Calculated properties

*MoO2Br2 → *MoO2Br + *Br on NH*-precovered Mo(110), 7.1 NH* nm⁻², 1.12 nm² cell | harmonic transition-state theory on RPBE//rev-vdW-DF2 (remark: the layer has a lower arrangement that the search missed; the layer rearranges into a higher form than its reference, and a lower one may exist; the search may have missed a lower arrangement of the layer; may be too fast, as any rise to the separated fragments isn't counted) | log10 of the reactive uptake coefficient at 300 °C, excluding site blocking by the layer: 0.0
W(110) with its terrace covered by 8.0 O per nm², etch step *WO2 + *O → WO3(g) (the W is an adatom, and takes O from the terrace), 1.13 nm² cell | r²SCAN+rVV10 | TS Bader partial charge on the reacting O atom: -1.13 e
rutile SnO2 (P42/mnm), In on Sn's site next to interstitial H, charge 0, C1 symmetry, local vibrational mode: the 2nd highest of 3, a bend or wag of H across its bond to O | DFT-r2SCAN | KE(defect H)/KE(mode): 0.95 | mode kinetic energy fraction on O at 0.98 Å from the defect's H: 0.04 | angle between the c axis and the displacement of the defect H atom: 82 °
F2/a-SiO2 (dried surface, strained exposed Si, 1.4 free OH nm⁻²), coverage 0.69 per nm², intact | r²SCAN+rVV10 (remark: one small patch, and a learned potential made the glass; the surface is metastable, as it has a lower form; at best metastable, as a reacted form is lower in r2SCAN+rVV10) | surface preparation energy (distortion to the adsorption geometry): 0.00 eV | ΔE_def of the adsorbate: 0.00 eV | adsorbate-surface interaction energy E_int at the adsorbed geometry: -0.29 eV | non-local dispersion part of the adsorption energy: -0.16 eV | change in vibrational zero-point energy (ZPE) due to adsorption: 0.02 eV | highest harmonic wavenumber of the adsorbate: 978 cm-1
InCl3 adsorbed on OH-terminated amorphous HfO2 (6.7 OH nm⁻²), coverage 0.84 per nm², intact | r²SCAN+rVV10 (remark: one small patch, and a learned potential made the glass) | net charge of the adsorbed species by Bader partitioning: -0.12 e | vacuum level shift upon adsorption: 0.92 eV
an isolated pair of neutral Mo and Pb atoms, lowest electronic state found, spin-unrestricted | scalar-relativistic ωB97M-V (remark: unlike r2SCAN's) | excess of α over β electrons at an interatomic distance of 1.4 Å: 0.00
amorphous Cu50Ta50 with one Cu atom replaced by Ti, mean over sites | RPBE on r²SCAN geometries (remark: not checked against measurements; a learned potential made the glass; some hops differ from the host atom's; only 2 sites gave a value; sites were chosen for an easy hop of the host's atom) | solute–vacancy binding energy for an adjacent Cu vacancy (positive = attraction): 0.46 eV
F on O's site in a stack of monoclinic HfO2(010) between TiN(001) electrodes, 4.4 Å from the electrode's outer plane at interface 1, in the monoclinic HfO2, at a site bonded to 3 Hf, 9.4×10¹³ per cm² | DFT-r2SCAN (remark: one site in one model; includes another atom's leaving its site; includes a wider rearrangement of the stack; not checked against measurements) | formation energy at the Fermi energy of the electrode, using F2 and O2 molecules as chemical potential references: -1.91 eV
Σ3 (11-1)/(-1-15)[1-10] ATGB in CsCl-type RuAl | DFT-r2SCAN | maximum interstitial hole radius (hole center to nearest nucleus): 2.06 Å
Co(0001) with its terrace covered by 1.2 Cl per nm², etch step *CoCl2 + *Cl → CoCl3(g) (the Co is an adatom, and takes Cl from the terrace), 0.84 nm² cell | RPBE//r²SCAN+rVV10 (remark: not checked against measurements) | reaction energy to the adsorbed products, before desorption: 0.33 eV
gas-phase dissociative electron attachment e⁻ + Si(iPr)Cl3 → SiCl3 + iPr⁻ | CCSD(T)//ωB97X-D3(BJ) (remark: not checked against measurements) | reaction threshold energy from thermochemistry at 0 K: 4.03 eV
zirconium nitride (ZrN) (Fm-3m, no. 225) | PBEsol on rescaled r²SCAN geometries (remark: not checked against measurements) | bulk Sharvin conductance per unit area in the [001] direction at 300 K: 1.06 ×10¹⁵ S/m²
F-substituted O site in an a-Al2O3 stack with W(110) electrodes on both sides and 6.2 more O per square nanometre, 1.8 Å from the electrode's outer plane at interface 1, at a site bonded to 1 Al + 3 W, 8.8×10¹³ per cm² | LAK (remark: one site in one model; the defect moves or rebonds away from this site; only its sign was checked against measurements) | ΔSBH for electrons (positive = increase in effective work function): 0.27 eV
CH2C on Ni-terminated delta-Ni2Si(100) (axes b < a < c) | rev-vdW-DF2 | net charge of the adsorbed species by Bader analysis: -0.96 e | change in work function due to adsorption of one adsorbate per 1.05 nm²: -0.23 eV | highest harmonic vibrational frequency of the adsorbate: 3075 cm-1
bare Ru(0001) slab, reaction [C4H9S]* + MoO2Cl2 → Cl* + [C4H9S]MoO2Cl* at a full inhibitor layer of butanethiol (bound by BuSH → C4H9S* + ½ H2; 5.7 per nm²), 1.57 nm² cell | r²SCAN+rVV10 (remark: not checked against measurements; the separated products may be too high) | overall energy change of reaction from isolated reactants to isolated products: 1.38 eV
Bi⁺ + S + 2e⁻ channel of gas-phase BiS electron ionization | ωB97M-V//ωB97X-D3(BJ) (remark: not checked against measurements; an atom's spin-orbit lowering may be too small) | reaction threshold energy from thermochemistry at 0 K: 10.51 eV
electron-attachment-induced fragmentation of vapor-phase CaH2 into CaH⁻ and neutral H | B2GP-PLYP-D3(BJ)//ωB97X-D3(BJ) (remark: not checked against measurements) | reaction threshold energy from thermochemistry at 0 K: 1.63 eV
shorted FeCAP made of (001)-oriented Pca21 HfO2 and (0001)-oriented, tungsten-terminated WN electrodes, 8 cation planes thick, NiAs-type WN strained to fit the film, abrupt single-domain model, polarization counted from cubic fluorite | PBEsol on r²SCAN+rVV10 geometries (remark: the same calculation in HSE06 missed its lab check; the electrode is strained by up to 6.7%) | n-type Schottky barrier with polarisation pointing away from the interface: 1.39 eV | electron barrier height for polarization directed toward the interface: 1.77 eV | E_F − E_V at the interface that the polarisation points away from: 3.01 eV | hole SBH at the interface on the head side of the polarization vector: 2.62 eV
low-density a-InGaZnO4 model with ρ = 5.24 g·cm⁻³, O atom (of a hydroxyl; neighbours Ga at 1.86 Å (which has 4 O), Ga at 1.93 Å (4 O); H at 0.997 Å; 1.0 Å from the defect) at interstitial H (charge +1; as a hydroxyl; nearest metals Ga at 2.4 Å, Ga at 2.5 Å, Zn at 2.9 Å, Zn at 3.1 Å and Ga at 3.2 Å) | HSE06 on r²SCAN geometries (remark: such values missed their lab check; a learned potential made the glass) | NQCC C_Q for ¹⁷O: 7.75 MHz | EFG asymmetry parameter η: 0.41
hexagonal La2O3(0001) hydroxylated to 10.0 OH/nm², reaction O-H* + O-Hf(C5H5)(NMe2)2* → (O)2Hf(C5H5)(NMe2)* + HNMe2 (later ligand exchange; following O-H* + HfCp(NMe2)3 → O-Hf(C5H5)(NMe2)2* + HNMe2; the grafted Hf is bonded to one O and one OH of the surface), 1.20 nm² cell | transition-state theory on HSE06-D3(BJ)//r²SCAN+rVV10 (remark: r2SCAN+rVV10 missed its lab check on barriers; the products lie above the transition state) | log₁₀ of the first-order rate constant for barrier crossing at 100 °C, in s⁻¹: 9.6 | log₁₀ of the first-order rate constant for barrier crossing at 200 °C, in s⁻¹: 10.3 | log₁₀ of the first-order rate constant for barrier crossing at 300 °C, in s⁻¹: 10.7 | log₁₀ of the first-order rate constant for barrier crossing at 400 °C, in s⁻¹: 11.0
3L-MoSe2 with AbA/BaB/AbA stacking order, sites lettered from the bottom, anions in capitals | DFT (LDA) (remark: not checked against measurements) | average electrostatic potential at the atoms of layer 2 relative to those of layer 1 (layers numbered from the bottom): 13.6 mV | average electrostatic potential at the atoms of layer 3 relative to those of layer 2 (layers numbered from the bottom): -13.6 mV
amorphous In-Ga-Zn-O (In:Ga:Zn = 1:1:4), O atom (bonded to 2 In and 2 Zn; to 2 In and 1 Zn without the defect; 2.69 Å from the defect) at interstitial H (charge -1; as H on metal; nearest metals Zn at 1.7 Å, In at 1.9 Å, Zn at 2.5 Å, In at 2.9 Å and Zn at 3.2 Å) | DFT-r2SCAN (remark: such values missed their lab check; a learned potential made the glass; usually not the lowest form at this charge) | NQCC C_Q for ¹⁷O: -2.01 MHz | EFG asymmetry parameter η: 0.67
gas-phase dissociative ionization e⁻ + BCl(NEt2) → BCl + NEt2⁺ (rearranged) + 2 e⁻ | r²SCAN-D4//ωB97X-D3(BJ) (remark: not checked against measurements) | reaction threshold energy from thermochemistry at 0 K: 9.07 eV
zinc blende Ga0.75Sc0.25N doped with 12.5% B on the cation sites, stress-free, one quasi-random Ga30Sc12B6N48 cell | r²SCAN+rVV10 | cell volume normalized per cation site: 22.77 Å3